First-principles data

Zr11Os4 in Fm-3m, (311) surface | r²SCAN | E_surf: 2.0 J m-2
Mo₅Ge₃ in I4/mcm | r²SCAN | average energy of a set of vacancies: 0.62 eV